Computed values

At the PBEsol level, Al3Co4Ta (I4/mmm, No. 139) shows a lowest optical phonon at the zone centre (negative if imaginary) of 174.1 cm⁻¹.
According to vdW-DF3-opt1, Bi4SeS (P-3m1, No. 164) has a density of states within about 0.4 eV of the Fermi level of 0.500 states/eV per atom.
At the MEAM (force field) level, Ni4Co4Mn (I4/mmm, No. 139) shows a lowest optical phonon at the zone centre (negative if imaginary) of 179.1 cm⁻¹.
At the r²SCAN+SOC level, a (110)-oriented surface of Cu2HfSc3 (P4/mmm, No. 123) (9.0 Å thick film) shows a work function of 3.41 eV.